LAK gives Pd₆BC (space group P312) (remark: doubtful: it includes the strain energy of another functional's geometry) an energy of mixing from Pd3B and Pd3C in the P6322 structure of 0.037 meV/atom.